Simulation summary

Q: What does HISS give for an unsaturated bond on a Ga atom bonded to three As atoms, close to the interface of Al2O3 on In0.5Ga0.5As(110) (1.2 Å into the In0.5Ga0.5As from interface 1, the upper (110) face of In0.5Ga0.5As against Al2O3, total charge 0, reaction: Ga• + NH3 → Ga-NH2 + H) (remark: one path at one site in one model; the dangling bond's spin starts on another atom; the released atom ends up bonded, not free; not checked against measurements)?
A: The initial-state energy relative to the isolated neutral dangling bond and gas-phase NH3 is 0.04 eV, the ETS relative to neutral DB + NH3(g) is 1.31 eV and the final-state energy relative to the isolated neutral dangling bond and gas-phase NH3 is -0.61 eV.